Relaxed structures from a DFT study of an O vacancy holding one H in amorphous Al-Sn-Zn oxide (Al:Sn:Zn = 1:2:4)

They can include metastable forms and reference structures, such as a clean host or a free molecule. Learned potentials proposed many of the starting structures, and made any amorphous part.

A periodic cell (Al10O95Sn20Zn40), relaxed in r2SCAN:
165
Lattice="12.5944 0 0 0 12.5944 0 0 0 12.5944" pbc="T T T"
O 11.531 5.39 0.004
Zn 8.083 7.503 0.449
Al 6.711 0.091 0.527
Sn 9.513 1.903 0.59
Zn 3.57 1.153 0.732
O 11.235 1.038 0.992
O 3.907 3.39 1.201
O 7.871 1.149 1.343
O 9.332 6.233 1.251
O 0.495 7.973 1.347
Zn 6.159 9.751 1.294
Sn 11.308 7.034 1.351
Zn 2.45 7.904 1.512
O 0.334 11.27 1.523
Zn 5.755 2.877 1.581
O 0.804 3.217 1.578
O 9.796 10.846 1.615
O 6.059 11.549 1.675
O 5.125 8.124 1.84
O 7.774 8.837 1.944
Zn 11.666 3.997 1.993
O 9.74 3.314 2.167
Zn 2.504 4.337 2.166
Sn 11.231 12.141 2.37
O 3.091 0.41 2.489
O 2.501 9.666 2.516
Zn 0.428 9.446 2.601
Al 9.249 9.477 2.64
O 6.689 4.172 2.689
Zn 8.558 5.043 2.652
O 2.591 6.226 2.721
O 11.878 5.731 2.841
O 10.556 8.306 2.758
O 5.617 1.354 2.852
Zn 1.836 11.605 2.939
Zn 4.82 12.074 3.018
Zn 6.562 7.658 3.111
Zn 7.43 0.871 3.421
Zn 0.698 2.146 3.359
O 9.688 0.57 3.512
Zn 3.888 1.845 3.639
O 0.064 0.362 3.656
Zn 0.927 6.522 3.661
O 11.641 10.565 3.706
O 2.394 3.07 3.811
O 7.83 6.471 3.777
O 11.758 3.152 4.032
Zn 3.732 9.326 3.961
Sn 9.86 2.577 4.216
Zn 3.795 6.647 4.265
O 0.125 8.167 4.289
O 9.273 9.732 4.368
O 5.256 8.007 4.505
O 7.85 2.428 4.598
Sn 6.298 3.875 4.613
Al 10.977 8.887 4.588
O 4.538 11.021 4.587
O 9.579 4.702 4.725
Zn 11.554 5.034 4.768
O 4.387 4.934 4.901
O 1.66 11.035 4.908
Zn 9.049 11.519 4.892
O 5.011 2.442 5.191
O 2.765 8.046 5.18
O 7.34 12.315 5.249
O 1.021 5.179 5.268
Sn 12.365 11.632 5.322
Sn 2.724 3.981 5.581
Sn 8.563 6.344 5.61
O 10.336 7.502 5.7
Sn 1.128 8.752 5.997
Zn 5.918 11.273 6.031
O 10.483 11.97 6.037
O 7.013 4.985 6.1
O 11.945 9.721 6.126
Zn 3.21 11.193 6.122
O 10.01 2.144 6.236
Al 5.755 8.165 6.172
O 7.504 8 6.255
Zn 8.056 1.227 6.399
O 2.765 2.105 6.502
O 0.137 0.514 6.652
O 11.493 5.214 6.83
O 5.299 9.655 7.011
Sn 4.722 1.876 7.111
Al 0.702 5.473 7.139
O 4.479 12.444 7.089
O 0.422 7.256 7.243
Zn 10.468 3.685 7.345
O 2.383 4.903 7.316
O 2.173 9.948 7.26
O 6.649 1.929 7.438
O 5.07 7.069 7.403
Sn 10.86 0.637 7.538
Zn 1.701 0.862 7.619
Zn 5.655 5.241 7.571
O 9.042 6.375 7.713
Sn 11.007 7.227 7.66
Zn 8.18 8.486 7.985
O 4.649 3.637 8.053
O 8.959 0.784 8.231
O 11.483 2.291 8.593
O 10.017 8.763 8.652
Zn 7.372 3.022 8.796
O 9.275 3.806 8.892
Zn 2.978 3.966 8.917
O 0.409 4.728 8.878
Sn 4.769 8.454 8.85
Zn 4.787 11.885 8.984
O 11.385 11.945 8.955
O 2.102 12.097 9.033
O 1.784 2.217 9.148
O 6.915 4.959 9.093
Al 8.628 5.427 9.154
O 2.74 8.017 9.226
Sn 1.795 9.994 9.22
Al 0.266 3.033 9.339
O 6.778 8.661 9.299
O 12.47 9.363 9.255
Al 10.868 10.301 9.441
O 6.607 11.561 9.415
O 11.038 6.456 9.588
O 4.008 10.206 9.654
O 4.403 1.126 9.822
O 9.052 10.801 9.826
Sn 8.247 0.091 9.979
O 7.171 1.802 10.316
Zn 10.135 2.704 10.266
O 4.854 6.974 10.433
Sn 2.492 0.803 10.546
O 2.579 4.734 10.618
Sn 12.34 5.45 10.733
Zn 9.82 7.72 10.658
Sn 7.224 10.063 10.698
O 8.713 6.102 10.75
Al 5.545 1.978 10.928
Zn 6.24 5.349 10.861
Sn 2.804 6.758 10.852
Zn 11.491 12.536 10.872
O 12.241 3.369 10.97
O 9.81 0.934 11.131
O 5.177 3.678 11.229
O 0.868 6.998 11.161
O 1.596 10.062 11.243
O 11.309 10.617 11.243
Zn 0.011 8.866 11.393
O 0.608 0.637 11.456
O 8.51 8.899 11.727
Zn 3.664 10.204 11.69
O 7.541 11.814 11.844
O 2.671 2.346 11.89
O 9.253 3.359 11.911
O 5.665 9.453 11.961
Al 3.621 4.008 12.056
O 3.111 12.128 12.082
Zn 9.511 5.164 12.254
O 10.945 8.159 12.257
O 3.227 8.295 12.299
Zn 1.142 11.523 12.444
Zn 0.626 2.338 12.49
O 6.644 6.291 12.547
Zn 9.992 10.032 12.466
O 5.495 1.277 12.569
O 3.68 5.79 12.563
Sn 5.032 7.399 12.58

A periodic cell (Al10HO94Sn20Zn40, charge +1), relaxed in r2SCAN:
165
Lattice="12.5944 0 0 0 12.5944 0 0 0 12.5944" pbc="T T T"
O 11.538 5.406 0.02
Zn 8.106 7.506 0.425
Al 6.708 0.087 0.515
Sn 9.518 1.881 0.591
Zn 3.574 1.146 0.721
O 11.236 0.994 0.979
O 3.902 3.421 1.197
O 7.877 1.124 1.349
O 9.335 6.23 1.25
Zn 6.147 9.75 1.28
Sn 11.275 7.03 1.376
H 0.371 7.964 1.494
O 0.321 11.16 1.509
Zn 5.742 2.89 1.58
O 0.806 3.227 1.571
O 9.773 10.833 1.611
O 6.022 11.544 1.649
Zn 2.898 7.93 1.666
O 5.08 8.086 1.791
O 7.739 8.819 1.928
Zn 11.671 4.007 1.987
O 9.753 3.307 2.155
Zn 2.5 4.347 2.17
Sn 11.223 12.11 2.361
O 3.077 0.408 2.476
O 2.489 9.624 2.545
Zn 0.479 9.37 2.572
Al 9.21 9.472 2.636
O 6.685 4.172 2.693
Zn 8.548 5.036 2.658
O 2.596 6.262 2.722
O 5.602 1.359 2.84
O 11.938 5.755 2.828
O 10.529 8.308 2.761
Zn 1.787 11.645 2.942
Zn 4.809 12.082 3.008
Zn 6.529 7.644 3.098
Zn 0.699 2.147 3.343
Zn 7.415 0.875 3.413
O 9.713 0.564 3.509
O 0.101 0.339 3.61
Zn 3.88 1.85 3.633
Zn 0.967 6.513 3.745
O 11.633 10.562 3.705
O 2.391 3.082 3.809
O 7.822 6.483 3.764
O 11.766 3.157 4.019
Zn 3.693 9.375 4.073
Sn 9.868 2.571 4.201
O 0.135 8.195 4.238
Zn 3.809 6.639 4.331
O 9.253 9.739 4.36
O 5.242 8.032 4.496
O 7.858 2.423 4.585
Sn 6.304 3.863 4.618
Al 10.963 8.902 4.574
O 4.513 11.061 4.596
O 9.584 4.714 4.687
Zn 11.555 5.029 4.77
O 4.385 4.927 4.915
O 1.647 11.016 4.901
Zn 9.042 11.528 4.883
O 5.003 2.441 5.189
O 2.733 8.025 5.177
O 7.331 12.323 5.234
O 1.025 5.178 5.27
Sn 12.349 11.636 5.312
Sn 2.726 3.965 5.594
Sn 8.571 6.348 5.594
O 10.348 7.501 5.676
Sn 1.116 8.779 5.992
Zn 5.912 11.287 6.033
O 10.474 11.975 6.034
O 7.023 4.989 6.092
O 11.93 9.72 6.115
Zn 3.18 11.27 6.132
O 10.016 2.162 6.224
O 7.517 7.999 6.243
Al 5.774 8.173 6.161
Zn 8.05 1.23 6.388
O 2.764 2.095 6.5
O 0.132 0.53 6.623
O 11.496 5.223 6.826
O 5.313 9.658 7.001
Sn 4.721 1.885 7.119
Al 0.701 5.484 7.145
O 4.485 12.454 7.092
O 0.424 7.269 7.216
O 2.193 9.958 7.242
Zn 10.473 3.696 7.345
O 2.371 4.893 7.321
O 6.651 1.961 7.416
O 5.069 7.075 7.38
Sn 10.856 0.662 7.521
Zn 1.674 0.888 7.622
Zn 5.656 5.245 7.559
Sn 11.012 7.249 7.648
O 9.063 6.381 7.71
Zn 8.185 8.499 7.971
O 4.637 3.651 8.052
O 8.955 0.809 8.22
O 11.489 2.305 8.587
O 10.021 8.795 8.603
Zn 7.393 3.022 8.785
Sn 4.769 8.464 8.825
O 9.284 3.818 8.892
Zn 2.979 3.987 8.936
O 0.401 4.755 8.888
O 11.388 11.966 8.93
Zn 4.795 11.895 8.986
O 2.099 12.115 9.018
O 6.918 4.966 9.084
Al 8.623 5.435 9.143
O 1.778 2.234 9.153
O 2.731 8.029 9.232
O 12.479 9.393 9.203
Sn 1.814 10.021 9.198
Al 0.262 3.056 9.343
O 6.783 8.663 9.288
Al 10.851 10.324 9.387
O 6.611 11.568 9.407
O 11.129 6.566 9.609
O 4.011 10.213 9.645
O 4.398 1.131 9.813
O 9.05 10.818 9.79
Sn 8.245 0.106 9.967
O 7.167 1.812 10.307
Zn 10.134 2.712 10.268
O 4.852 6.979 10.395
Sn 2.488 0.812 10.541
O 2.545 4.76 10.636
O 8.784 6.1 10.735
Zn 9.866 7.728 10.675
Sn 7.257 10.066 10.674
Zn 6.234 5.307 10.847
Sn 12.368 5.473 10.75
Zn 11.496 12.542 10.848
Al 5.54 1.98 10.92
Sn 2.797 6.788 10.871
O 12.241 3.389 10.977
O 9.813 0.933 11.12
O 5.157 3.678 11.212
Zn 12.573 8.891 11.23
O 1.588 10.065 11.219
O 11.296 10.612 11.195
O 0.875 7.023 11.273
O 0.609 0.632 11.462
O 8.562 8.897 11.705
Zn 3.651 10.212 11.674
O 7.548 11.81 11.835
O 2.675 2.349 11.889
O 9.251 3.345 11.92
O 5.708 9.436 11.942
Al 3.615 4.025 12.056
O 3.106 12.124 12.072
Zn 9.518 5.146 12.254
O 11.027 8.196 12.311
O 3.256 8.322 12.319
Zn 1.136 11.516 12.437
Zn 0.635 2.348 12.481
O 3.724 5.818 12.541
O 6.688 6.283 12.5
Sn 5.099 7.417 12.477
Zn 10.019 10.054 12.466
O 5.497 1.283 12.563

A periodic cell (Al10HO94Sn20Zn40, charge +1), relaxed in HSE06:
165
Lattice="12.5944 0 0 0 12.5944 0 0 0 12.5944" pbc="T T T"
Zn 8.114 7.507 0.43
Al 6.715 0.085 0.514
Sn 9.517 1.873 0.609
Zn 3.587 1.133 0.707
O 11.21 0.971 0.988
O 3.9 3.436 1.186
O 9.343 6.224 1.25
O 7.884 1.115 1.348
Zn 6.18 9.753 1.259
Sn 11.273 7.026 1.364
H 0.365 7.935 1.487
O 0.324 11.171 1.518
Zn 5.732 2.907 1.594
O 0.793 3.223 1.575
O 9.793 10.826 1.617
O 6.029 11.543 1.643
Zn 2.916 7.925 1.664
O 5.094 8.093 1.774
O 7.757 8.823 1.935
Zn 11.664 3.999 2.013
O 9.75 3.287 2.171
Zn 2.495 4.341 2.172
Sn 11.227 12.105 2.369
O 3.08 0.404 2.471
Zn 0.468 9.37 2.587
Al 9.232 9.467 2.638
O 2.474 9.602 2.554
O 6.677 4.18 2.722
Zn 8.554 5.045 2.682
O 2.596 6.259 2.732
O 5.595 1.36 2.83
O 11.926 5.757 2.819
O 10.551 8.308 2.752
Zn 1.778 11.652 2.95
Zn 4.803 12.074 2.989
Zn 6.531 7.663 3.109
Zn 0.686 2.149 3.348
Zn 7.403 0.881 3.42
O 9.725 0.564 3.515
O 0.088 0.338 3.619
Zn 3.872 1.849 3.63
Zn 0.954 6.514 3.733
O 11.635 10.569 3.711
O 2.382 3.08 3.82
O 7.836 6.508 3.77
O 11.748 3.155 4.028
Zn 3.674 9.369 4.086
Sn 9.863 2.559 4.206
O 0.131 8.191 4.256
Zn 3.795 6.628 4.357
O 9.266 9.73 4.358
O 5.231 8.019 4.506
O 7.863 2.428 4.584
Sn 6.306 3.853 4.631
Al 10.969 8.902 4.581
O 4.507 11.058 4.589
O 9.569 4.715 4.694
Zn 11.54 5.025 4.774
O 4.365 4.906 4.938
O 1.643 11.034 4.906
Zn 9.062 11.525 4.878
O 5.021 2.427 5.175
O 2.717 8.027 5.197
O 7.346 12.315 5.23
O 1.014 5.178 5.27
Sn 12.352 11.636 5.316
Sn 2.704 3.966 5.595
Sn 8.565 6.355 5.593
O 10.34 7.501 5.688
Sn 1.104 8.77 6.008
Zn 5.906 11.291 6.015
O 10.486 11.976 6.039
O 7.011 5.003 6.073
O 11.938 9.725 6.108
Zn 3.185 11.254 6.137
O 10.017 2.151 6.222
O 7.51 7.993 6.249
Al 5.768 8.171 6.167
Zn 8.05 1.218 6.396
O 2.773 2.109 6.496
O 0.127 0.518 6.632
O 11.488 5.218 6.833
O 5.311 9.657 6.998
Sn 4.728 1.895 7.093
Al 0.687 5.483 7.143
O 4.489 12.474 7.09
O 0.401 7.266 7.217
O 2.173 9.957 7.244
O 2.347 4.883 7.314
O 6.649 1.981 7.399
Zn 10.468 3.683 7.354
O 5.067 7.086 7.394
Sn 10.855 0.657 7.522
Zn 1.666 0.905 7.626
Zn 5.656 5.249 7.557
Sn 10.997 7.232 7.646
O 9.06 6.371 7.705
O 4.631 3.645 8.033
Zn 8.186 8.514 7.969
O 8.96 0.797 8.225
O 11.489 2.299 8.591
O 10.03 8.786 8.603
Zn 7.38 3.019 8.794
Sn 4.773 8.475 8.826
O 9.278 3.813 8.898
Zn 2.97 3.974 8.922
O 0.398 4.756 8.891
O 11.377 11.966 8.927
Zn 4.808 11.91 8.986
O 2.096 12.118 9.025
O 6.918 4.966 9.084
Al 8.622 5.429 9.14
O 1.767 2.234 9.159
O 2.746 8.043 9.243
O 12.492 9.41 9.204
Sn 1.819 10.03 9.198
Al 0.255 3.061 9.346
O 6.777 8.689 9.281
Al 10.858 10.324 9.389
O 6.622 11.571 9.42
O 11.131 6.563 9.598
O 4.014 10.22 9.63
O 4.389 1.125 9.832
O 9.049 10.814 9.791
Sn 8.252 0.099 9.97
O 7.16 1.795 10.301
Zn 10.121 2.705 10.276
O 4.856 7 10.393
Sn 2.483 0.811 10.542
O 2.582 4.771 10.622
Sn 12.366 5.486 10.735
O 8.794 6.092 10.727
Zn 9.863 7.727 10.669
Sn 7.262 10.069 10.673
Zn 6.226 5.314 10.846
Zn 11.492 12.543 10.842
Al 5.539 1.969 10.925
Sn 2.814 6.789 10.864
O 12.249 3.414 10.973
O 9.803 0.929 11.12
O 5.174 3.669 11.217
O 0.894 7.009 11.248
Zn 12.582 8.886 11.217
O 1.594 10.068 11.21
O 11.299 10.613 11.19
O 0.61 0.641 11.458
O 8.558 8.902 11.703
Zn 3.647 10.211 11.656
O 7.55 11.805 11.834
O 2.682 2.352 11.881
O 9.273 3.331 11.946
O 5.717 9.438 11.931
Al 3.631 4.031 12.045
O 3.096 12.128 12.064
Zn 9.529 5.142 12.249
O 11.031 8.193 12.306
O 3.263 8.317 12.31
Zn 1.128 11.52 12.433
Zn 0.66 2.377 12.461
O 3.744 5.828 12.523
O 6.686 6.307 12.485
Sn 5.103 7.432 12.466
Zn 10.024 10.05 12.461
O 5.504 1.276 12.563
O 11.541 5.431 12.588

A periodic cell (Al10O95Sn20Zn40), relaxed in HSE06:
165
Lattice="12.5944 0 0 0 12.5944 0 0 0 12.5944" pbc="T T T"
Zn 8.094 7.504 0.449
Al 6.716 0.088 0.522
Sn 9.51 1.89 0.609
Zn 3.582 1.142 0.717
O 11.207 1.009 1
O 3.904 3.405 1.189
O 9.34 6.225 1.246
O 7.874 1.139 1.34
Sn 11.307 7.024 1.343
Zn 6.196 9.752 1.274
O 0.51 7.896 1.435
Zn 2.471 7.905 1.517
O 0.332 11.264 1.526
Zn 5.742 2.898 1.599
O 0.79 3.209 1.582
O 9.816 10.836 1.624
O 6.062 11.546 1.664
O 5.149 8.13 1.821
O 7.795 8.838 1.947
Zn 11.657 3.977 2.023
O 9.734 3.292 2.182
Zn 2.503 4.327 2.176
Sn 11.235 12.131 2.378
O 3.094 0.406 2.481
O 2.491 9.656 2.532
Zn 0.422 9.434 2.607
Al 9.271 9.468 2.643
O 6.678 4.182 2.723
Zn 8.566 5.051 2.675
O 2.6 6.213 2.741
O 5.609 1.355 2.841
O 11.848 5.719 2.838
O 10.577 8.302 2.752
Zn 1.831 11.607 2.943
Zn 4.814 12.065 2.995
Zn 6.564 7.672 3.122
Zn 7.417 0.875 3.426
Zn 0.685 2.142 3.365
O 9.696 0.569 3.516
Zn 3.879 1.838 3.641
Zn 0.901 6.539 3.607
O 0.051 0.356 3.658
O 11.645 10.566 3.713
O 2.384 3.062 3.824
O 7.853 6.498 3.781
O 11.739 3.14 4.043
Zn 3.715 9.325 3.986
Sn 9.852 2.562 4.223
Zn 3.778 6.633 4.305
O 0.118 8.158 4.32
O 9.285 9.723 4.367
O 5.247 7.993 4.514
O 7.852 2.43 4.596
Sn 6.297 3.86 4.63
Al 10.984 8.886 4.596
O 4.533 11.025 4.58
O 9.566 4.699 4.736
Zn 11.546 5.025 4.772
O 4.367 4.907 4.932
O 1.658 11.067 4.911
Zn 9.067 11.515 4.884
O 5.029 2.421 5.179
O 2.754 8.053 5.204
O 7.354 12.306 5.246
O 1.007 5.175 5.268
Sn 12.368 11.632 5.324
Sn 2.694 3.982 5.583
Sn 8.559 6.348 5.609
O 10.326 7.505 5.714
Sn 1.116 8.738 6.016
Zn 5.91 11.278 6.015
O 10.493 11.972 6.037
O 7.001 4.999 6.081
O 11.957 9.731 6.123
Zn 3.209 11.191 6.123
O 10.007 2.136 6.236
Al 5.752 8.162 6.177
O 7.499 7.99 6.262
Zn 8.049 1.213 6.407
O 2.772 2.121 6.501
O 0.128 0.509 6.656
O 11.483 5.211 6.839
O 5.304 9.653 7.009
Sn 4.725 1.888 7.092
Al 0.687 5.472 7.135
O 4.483 12.466 7.087
O 0.401 7.254 7.248
O 2.36 4.897 7.31
O 2.158 9.948 7.259
O 6.646 1.959 7.418
Zn 10.458 3.677 7.353
O 5.069 7.08 7.416
Sn 10.856 0.637 7.533
Zn 1.686 0.882 7.621
Zn 5.651 5.243 7.566
O 9.041 6.364 7.712
Sn 10.992 7.211 7.658
O 4.639 3.634 8.041
Zn 8.182 8.501 7.983
O 8.96 0.775 8.234
O 11.478 2.285 8.597
O 10.028 8.76 8.642
Zn 7.361 3.02 8.806
O 9.268 3.805 8.9
Zn 2.964 3.96 8.906
O 0.404 4.728 8.879
Sn 4.774 8.467 8.85
O 11.372 11.949 8.944
Zn 4.8 11.901 8.982
O 2.099 12.105 9.036
O 6.911 4.962 9.094
O 1.77 2.218 9.154
Al 8.619 5.423 9.152
O 2.755 8.035 9.237
O 12.485 9.389 9.248
Sn 1.808 10.011 9.214
Al 0.255 3.038 9.342
O 6.774 8.686 9.293
Al 10.866 10.307 9.428
O 6.615 11.566 9.431
O 11.064 6.476 9.583
O 4.012 10.215 9.638
O 4.39 1.123 9.835
O 9.046 10.8 9.814
Sn 8.251 0.086 9.981
O 7.161 1.786 10.309
Zn 10.119 2.699 10.274
O 4.856 6.998 10.429
Sn 2.485 0.804 10.546
O 2.606 4.752 10.608
Sn 12.35 5.464 10.72
O 8.738 6.097 10.741
Zn 9.833 7.719 10.662
Sn 7.235 10.066 10.696
Sn 2.821 6.768 10.85
Al 5.54 1.967 10.93
Zn 6.22 5.353 10.857
Zn 11.487 12.539 10.858
O 12.249 3.394 10.968
O 9.799 0.929 11.128
O 5.186 3.669 11.231
O 0.889 6.99 11.153
O 1.601 10.064 11.229
O 11.303 10.619 11.225
Zn 0.006 8.864 11.318
O 0.608 0.643 11.452
O 8.521 8.903 11.72
Zn 3.664 10.206 11.672
O 7.548 11.809 11.843
O 2.675 2.35 11.88
O 9.273 3.341 11.939
O 5.68 9.454 11.948
Al 3.631 4.016 12.045
O 3.099 12.132 12.069
Zn 9.525 5.155 12.247
O 10.973 8.168 12.265
O 3.238 8.295 12.298
Zn 1.133 11.522 12.437
Zn 0.649 2.365 12.47
O 3.705 5.803 12.543
O 6.648 6.315 12.523
Zn 10.007 10.031 12.467
O 5.499 1.267 12.564
O 11.533 5.416 12.568
Sn 5.043 7.415 12.569

A periodic cell (Al10HO94Sn20Zn40, net moment 1 μB), relaxed in r2SCAN:
165
Lattice="12.5944 0 0 0 12.5944 0 0 0 12.5944" pbc="T T T"
O 6.649 6.276 0.013
Zn 0.416 2.004 0.084
O 11.534 5.285 0.347
Zn 8.091 7.487 0.449
Al 6.71 0.05 0.503
Sn 9.506 1.853 0.612
Zn 3.583 1.109 0.707
O 11.265 1.006 0.982
O 3.946 3.463 1.208
Zn 6.103 9.745 1.238
O 9.32 6.223 1.284
O 7.871 1.077 1.355
Sn 11.234 7.038 1.493
H 0.329 7.96 1.537
O 0.319 11.171 1.516
Zn 5.758 2.849 1.562
O 0.739 3.181 1.559
Zn 2.901 7.949 1.647
O 9.777 10.844 1.574
O 5.996 11.535 1.643
O 5.038 8.097 1.744
O 7.712 8.853 1.912
Zn 11.615 4.016 2.094
O 9.711 3.253 2.177
Zn 2.556 4.364 2.18
Sn 11.213 12.107 2.374
O 3.089 0.416 2.465
O 2.481 9.646 2.523
Zn 0.489 9.384 2.596
Al 9.165 9.523 2.63
O 6.717 4.098 2.683
Zn 8.513 5.022 2.666
O 2.549 6.29 2.695
O 10.473 8.353 2.784
O 5.605 1.363 2.895
Zn 1.777 11.682 2.928
O 11.893 5.785 2.956
Zn 4.814 12.088 3.018
Zn 6.468 7.67 3.062
Zn 7.422 0.874 3.437
Zn 0.673 2.186 3.422
O 9.685 0.57 3.502
O 0.072 0.369 3.61
Zn 3.878 1.851 3.652
O 7.737 6.492 3.719
O 11.627 10.581 3.705
O 2.382 3.069 3.799
Zn 0.96 6.513 3.793
O 11.716 3.175 4.043
Zn 3.645 9.425 4.081
Sn 9.821 2.583 4.242
O 0.119 8.22 4.234
Zn 3.789 6.683 4.312
O 9.229 9.802 4.346
O 5.189 8.093 4.464
Sn 6.258 3.867 4.604
O 9.484 4.711 4.622
Al 10.932 8.931 4.571
O 4.491 11.098 4.612
O 7.82 2.404 4.651
O 4.368 4.923 4.66
Zn 11.453 5.084 4.798
O 1.654 11.091 4.873
Zn 9.015 11.56 4.93
O 0.99 5.098 5.228
O 2.697 8.049 5.161
O 4.921 2.501 5.266
Sn 12.352 11.66 5.316
O 7.306 12.344 5.28
Sn 2.777 4.018 5.557
Sn 8.478 6.376 5.551
O 10.31 7.497 5.585
Sn 1.081 8.769 6.011
O 10.481 12.022 6.017
O 6.922 5.027 6.059
O 7.475 8.097 6.13
Al 5.738 8.219 6.127
O 11.921 9.755 6.096
Zn 3.151 11.326 6.144
Zn 5.875 11.328 6.058
O 10.035 2.196 6.265
Zn 7.996 1.263 6.446
O 0.131 0.555 6.634
O 2.715 2.23 6.612
O 11.46 5.258 6.777
O 5.254 9.692 6.988
O 2.575 5.243 7.119
Al 0.742 5.482 7.059
O 4.448 12.521 7.109
Sn 4.68 1.966 7.236
O 0.371 7.261 7.17
O 2.137 10.005 7.218
Zn 10.559 3.709 7.403
O 5.094 7.104 7.359
Sn 10.851 0.671 7.537
O 6.623 2.035 7.483
O 8.924 6.41 7.568
Sn 10.933 7.236 7.576
Zn 1.64 0.927 7.674
Zn 5.708 5.284 7.681
Zn 8.177 8.516 7.877
O 8.94 0.775 8.213
O 4.58 3.733 8.159
O 10.018 8.916 8.338
O 0.623 4.527 8.555
O 11.463 2.252 8.717
Zn 2.762 4.126 8.749
Zn 7.439 3.114 8.816
Sn 4.772 8.484 8.797
O 9.33 3.829 8.898
O 11.389 11.913 8.895
Zn 4.789 11.9 8.987
O 2.09 12.1 9.043
O 7.06 5.041 9.095
O 1.742 2.172 9.225
Al 8.891 5.541 9.165
O 2.691 8.052 9.159
O 6.796 8.668 9.232
O 12.463 9.316 9.183
Sn 1.78 10.024 9.181
Al 10.828 10.262 9.319
Al 0.256 3.088 9.387
O 10.638 6.408 9.395
O 6.607 11.556 9.406
O 3.999 10.213 9.628
O 4.418 1.14 9.805
O 9.049 10.803 9.795
Sn 8.235 0.091 9.971
O 7.197 1.817 10.314
Zn 10.118 2.687 10.27
O 4.813 7.037 10.353
Sn 2.492 0.815 10.564
O 2.565 4.738 10.617
Sn 7.287 10.024 10.645
Sn 2.774 6.834 10.786
Zn 9.918 7.53 10.803
Zn 11.482 12.459 10.804
Al 5.564 1.989 10.918
Zn 6.568 5.244 10.944
O 8.66 5.968 10.894
O 9.817 0.883 11.138
O 12.361 3.326 11.08
O 0.826 6.858 11.237
Zn 12.552 8.75 11.17
O 1.557 9.973 11.197
O 11.292 10.522 11.152
O 5.279 3.696 11.269
O 0.604 0.507 11.485
Zn 3.658 10.191 11.639
O 8.589 8.829 11.679
O 7.545 11.766 11.833
O 2.765 2.316 11.914
O 9.308 3.312 11.938
Sn 0.653 4.949 11.937
O 5.723 9.409 11.904
Al 3.704 4.018 12.054
O 3.11 12.072 12.062
Zn 9.637 5.102 12.302
O 3.234 8.323 12.287
Sn 5.074 7.397 12.423
O 11.042 8.107 12.35
Zn 10.027 10.004 12.441
Zn 1.14 11.399 12.422
O 3.705 5.827 12.488
O 5.514 1.263 12.561
